DFT results

gas-phase dissociative electron attachment e⁻ + AlMe(nPr) → Al(nPr) + CH3⁻ by B2GP-PLYP-D3(BJ)//ωB97X-D3(BJ) (remark: not checked against measurements) -> thermodynamic threshold energy at 0 K 1.93 eV
dissociative electron ionisation of an isolated TiH$_{2}$Cl$_{2}$ molecule into TiHCl$_{2}$⁺, atomic hydrogen and 2 outgoing electrons by PBE0-D3(BJ)//ωB97X-D3(BJ) (remark: not checked against measurements; a ground state's spin is unsure) -> thermodynamic threshold energy at 0 K 10.77 eV
the gas-phase dissociative ionization e⁻ + Mo(cod)(CO)2 → Mo(cod)(CO)⁺ + CO + 2 e⁻, cod: 1,5-cyclooctadiene by PBE0-D3(BJ)//ωB97X-D3(BJ) (remark: not checked against measurements) -> thermodynamic threshold energy at 0 K 7.83 eV
gas-phase electron-impact ion-pair formation e⁻ + (AlH$_{3}$)2 → AlH$_{3}$⁺ + AlH$_{3}$⁻ + e⁻ by CCSD(T)//ωB97X-D3(BJ) (remark: not checked against measurements) -> thermodynamic threshold energy at 0 K 11.54 eV
formation of the Al(PH3)⁺/Cl⁻ ion pair in electron collisions with free AlCl(PH3) molecules by CCSD(T)//ωB97X-D3(BJ) (remark: not checked against measurements) -> thermodynamic threshold energy at 0 K 6.86 eV
dissociative electron ionisation of an isolated WH$_{5}$ molecule into WH$_{4}$⁺, atomic hydrogen and 2 outgoing electrons by CCSD(T)//ωB97X-D3(BJ) (remark: not checked against measurements) -> thermodynamic threshold energy at 0 K 11.27 eV
gas-phase dissociative ionization e⁻ + C5Me5 → C10H14 (SMILES C=C1C(C)=C(C)C(C)=C1C) + H⁺ + 2 e⁻, parent molecule: pentamethylcyclopentadienyl radical by B2GP-PLYP-D3(BJ)//ωB97X-D3(BJ) (remark: not checked against measurements) -> thermodynamic threshold energy at 0 K 15.63 eV
dissociative attachment of a free electron to OsOF$_{3}$ (gas phase, products OsOF$_{2}$⁻ and F) by CCSD(T)//ωB97X-D3(BJ) (remark: not checked against measurements; some of this molecule's thresholds have a large triples correction) -> thermodynamic threshold energy at 0 K 1.19 eV